Computed values

- SiHI2* on acac-precovered CoSi(100) (mixed Co–Si termination, 2.6 acac ligands/nm²), 1.56 nm² cell, acac: acetylacetonate: rev-vdW-DF2 shortest Si-Co distance (adsorbate Si, surface Co) 2.21 angstrom, largest I-Si bond length inside the adsorbate 2.60 angstrom, Si–H bond length in the adsorbate 1.50 angstrom